1. Cd2MgSbClI2 (No. 6): MACE-MPA-0 (machine-learned potential) lowest optical phonon at the zone centre (negative if imaginary) 28.02 cm⁻¹
2. SnTi3N2 (No. 194): GGA-PBEsol (remark: without LO-TO splitting) highest zone-center phonon 537 cm-1
3. RhPtScMg (No. 216): r2SCAN+rVV10 volume 15.9 Å³/atom
4. hexagonal InGaO3 (P63/mmc), -2.25% uniaxial strain along [11-20], other dimensions held: DD-r2SCANH theoretical smallest direct gap 4.830 eV [measured: unstrained InGaO3 (β-Ga2O3 type, C2/m): band gap = 3.3 eV (approximate)]
5. SnZnSc2O6 (No. 146): GGA-PBEsol volume 11.5 Å³/atom
6. HfSrP2 (No. 166): GGA-PBEsol bulk modulus 84 GPa
7. HfRuRhGa (F-43m), +1.5% biaxial strain in the (001) plane: r²SCAN lowest optical phonon at the zone centre (negative if imaginary) 163.7 cm⁻¹
8. Zr2Zn2Ag2InAl (P-4m2): GGA-PBEsol formation energy -0.16 eV/atom
9. ZnAuAl2Ba (No. 107): GGA-PBEsol elastic constant C33 85.97 GPa, elastic constant C44 43.61 GPa, Drude plasma energy (mean over directions) 4.896 eV, Drude plasma energy (in the basal plane) 5.163 eV, Drude plasma energy (along c) 4.312 eV, resistivity times mean free path, ρλ (mean over directions) 13.41 10⁻¹⁶ Ω m²
10. VMo2ZrSi4 (No. 25): GGA-PBEsol lowest optical phonon at the zone centre (negative if imaginary) 76.08 cm⁻¹
11. ordered Sn0.5Ge0.2Si0.3 (No. 44), biaxially strained by -0.8% in the (100) plane: HSE volume 27.3 Å³/atom
12. Au5Sn (R32): HSE (remark: without LO-TO splitting) highest zone-center phonon 130 cm-1